First-principles data

- gaseous SiHBr⁻, doublet, anion of: bromosilylene: ωB97X-D3(BJ) Si Hirshfeld charge -0.42 e, H Hirshfeld charge -0.17 e, Br Hirshfeld charge -0.41 e, Hirshfeld spin on Si 0.88, Hirshfeld spin on H 0.04, Hirshfeld spin on Br 0.08
- gaseous SiCl(NMe2), name: chloro(dimethylamido)silicon: ωB97X-D3(BJ) Si Hirshfeld charge 0.22 e, Cl Hirshfeld charge -0.17 e, net charge on the dimethylamino ligand from Hirshfeld population analysis -0.05 e
- gaseous SiH2(NH2)2⁺, doublet, cation of: diaminosilane: ωB97X-D3(BJ) Si Hirshfeld charge 0.56 e, net Hirshfeld charge on each monatomic H ligand of the central Si -0.02 e, q_Hirshfeld per amido ligand 0.24 e, Hirshfeld spin on Si 0.02, Hirshfeld ρ_s per terminal H at the central Si 0, Hirshfeld spin population on each NH2 ligand 0.49
- gaseous SiEt4, name: tetraethylsilane: ωB97X-D3(BJ) Si Hirshfeld charge 0.37 e, Hirshfeld charge on each ethyl group -0.09 e
- gaseous SiMe3(OCH2CF3), name: trimethyl(2,2,2-trifluoroethoxy)silane: ωB97X-D3(BJ) Si Hirshfeld charge 0.43 e, Hirshfeld charge on each CH3 ligand -0.09 e, Hirshfeld charge on the 2,2,2-trifluoroethoxo ligand -0.18 e
- gaseous SiBr2⁺, doublet, cation of: dibromosilylene: ωB97X-D3(BJ) Si Hirshfeld charge 0.59 e, net charge on each Br atom from Hirshfeld population analysis 0.21 e, Hirshfeld spin on Si 0.63, Hirshfeld atomic spin population of each Br 0.19
- gaseous SiClBr3⁺, doublet, cation of: tribromochlorosilane: ωB97X-D3(BJ) Si Hirshfeld charge 0.35 e, Cl Hirshfeld charge 0.04 e, least positive Hirshfeld partial charge among the bromine atoms 0.10 e, highest q_Hirshfeld among the Br atoms 0.25 e, Hirshfeld spin on Si 0.01, Hirshfeld spin on Cl 0.00
- gaseous SiHFClI⁺, doublet, cation of: chlorofluoroiodosilane: ωB97X-D3(BJ) Si Hirshfeld charge 0.52 e, H Hirshfeld charge 0.00 e, F Hirshfeld charge -0.14 e, Cl Hirshfeld charge 0.05 e, I Hirshfeld charge 0.56 e, Hirshfeld spin on Si 0.02
- gaseous SiMe2(NEt2)⁻, singlet, anion of: (diethylamido)dimethylsilicon: ωB97X-D3(BJ) Si Hirshfeld charge -0.10 e, Hirshfeld charge on each CH3 ligand -0.26 e, diethylamido (NEt2) Hirshfeld group charge -0.37 e
- gaseous SiCl2I⁻, singlet, anion of: dichloroiodosilyl radical: ωB97X-D3(BJ) Si Hirshfeld charge -0.04 e, net charge on each Cl atom from Hirshfeld population analysis -0.30 e, I Hirshfeld charge -0.36 e
- gaseous SiH3(dmp)⁺, doublet, rearranged, cation of: (3-dimethylaminopropyl)silane: ωB97X-D3(BJ) Si Hirshfeld charge 0.27 e, Hirshfeld spin on Si 0.80
- gaseous SiEt(NMe2)2, name: bis(dimethylamido)(ethyl)silicon: ωB97X-D3(BJ) Si Hirshfeld charge 0.28 e, charge on the ethyl moiety from Hirshfeld population analysis -0.08 e, q_min (Hirshfeld, one NMe2 ligand) -0.12 e, maximum Hirshfeld charge among the dimethylamido ligands -0.08 e, Hirshfeld spin on Si 0.65, Hirshfeld spin population of the C2H5 ligand 0.11
- gaseous SiH(NMe2), name: (dimethylamido)hydridosilicon: ωB97X-D3(BJ) Si Hirshfeld charge 0.16 e, Hirshfeld charge q of the H atom bonded only to the central Si -0.11 e, net charge on the dimethylamino ligand from Hirshfeld population analysis -0.05 e
- gaseous SiCl(OH)3⁻, doublet, in loosely held pieces, anion of: chlorotrihydroxysilane: ωB97X-D3(BJ) (remark: the ion is at best metastable) Si Hirshfeld charge 0.34 e, Cl Hirshfeld charge -0.63 e, Hirshfeld spin on Si 0.73, Hirshfeld spin on Cl 0.00
- gaseous SiFCl2Br⁻, doublet, anion of: bromodichlorofluorosilane: ωB97X-D3(BJ) Si Hirshfeld charge 0.19 e, F Hirshfeld charge -0.24 e, least positive Hirshfeld partial charge among the chlorine atoms -0.32 e, highest q_Hirshfeld among the Cl atoms -0.24 e, Br Hirshfeld charge -0.38 e, Hirshfeld spin on Si 0.50
- gaseous SiHClI2⁺, doublet, rearranged, cation of: chlorodiiodosilane: ωB97X-D3(BJ) Si Hirshfeld charge 0.35 e, H Hirshfeld charge 0.00 e, Cl Hirshfeld charge 0.03 e, net charge on each I atom from Hirshfeld population analysis 0.31 e, Hirshfeld spin on Si 0.01, Hirshfeld spin on H 0.00